Al2Cu3AgNi (Cm, No. 8); r2SCAN meta-GGA; average bond length from Ag to its 13 closest atoms: 2.758 Å; average bond length from Ni to its 13 closest atoms: 2.692 Å